compound & space group & system & functional & remark & result \\
\hline
Hf2TiSSe5 & Cm & - & rVV10 & - & D(E) averaged from about 0.4 eV below to about 0.4 eV above E$_F$ 0.220 states/eV per atom \\
FePd$_8$CuNi & Cm & - & DFT-r2SCAN & - & ρ 10.98 g/cm3; average nearest-neighbor distance 2.644 Å; unit-cell edge length a 13.66 Å; lattice parameter b 3.906 Å; c lattice constant 6.079 Å; ∠(a, c) of the conventional cell 106.2 deg \\
Ca$_3$Ni$_2$Ga$_4$ & C2/m & (010) slab, 6.4 Å thick layer & DFT-r2SCAN & - & D(E) averaged from about 0.2 eV below to about 0.2 eV above E$_F$ 0.659 states/eV per atom \\
BaMg$_2$Sb$_2$ & C2/c & neutral magnesium antisite on the antimony site (Mg$_\text{Sb}$), 40-site supercell, all Δμ = 0 relative to the elemental phases & MACE-MPA-0 (machine-learned potential) & - & defect formation enthalpy ΔH$_f$ 2.43 eV \\
Zr$_2$VSi$_2$ & P4/mbm & - & DFT-PBEsol & without LO-TO splitting & highest optical phonon frequency at Γ 450 cm^-1 \\
Hf$_3$N & P6$_3$22 & (11$\bar{2}$0) slab, 13.8 Å thick layer & optPBE-vdW & - & work function Φ 3.56 eV \\
Ge$_2$BiSbSe$_5$ & Cm & - & DFT-r2SCAN & doubtful: the cell and its end members may not have kept one structure & excess enthalpy over a mechanical mixture of Cm Ge$_2$Bi$_2$Se$_5$ and Cm Ge$_2$Sb$_2$Se$_5$ -1.281 meV per atom \\
wolframite-type scandium tantalate & P2/c & scandium-site rhenium (Re$_\text{Sc}$), on 1 of 4 sublattice sites & DFT-PBEsol & doubtful: two programs disagree under PBEsol & highest spin moment of any atom 1.550 μ_B \\
CaPtGe & P21/c & (001) surface, 13.9 Å film & DFT-PBEsol & - & surface energy 1.40 J/m² \\
Ti$_6$C$_2$N & P4$_2$/mnm & (101) slab, 8.7 Å thick layer & HSE12s & doubtful: it includes the strain energy of another functional's geometry & surface energy 3.15 J/m² \\
antifluorite Rb2O & Fm-3m & (110) surface, 14.2 Å film & r2SCAN+SOC & - & ionisation energy 2.16 eV \\
Ca3Cu2Ni2As4 & P-3m1 & La substituting for Ca (next to 6 As and 6 Cu), 1 in 9 & r2SCAN+rVV10 & doubtful: it includes the strain energy of another functional's geometry & substitution energy E$_{sub}$ -0.45 eV \\
molybdenum borocarbide & Cmcm & - & DFT-r2SCAN & - & atomic volume 10.3 Å3/atom \\
Ta$_2$Pd & P4/nmm & neutral boron in an interstitial position (B$_\text{i}$), periodic cell with 24 atoms & r2SCAN+SOC & - & D(E) averaged from about 0.4 eV below to about 0.4 eV above E$_F$ 0.725 states/eV per atom \\
Ag4CuIn & P3m1 & (11-20) surface, 8.8 Å film & HSE12 & - & calculated band gap 0.00 eV \\
MoCu$_4$ & I4/mmm & (110) slab, 5.4 Å thick layer & r2SCAN+SOC & - & work function Φ 4.47 eV \\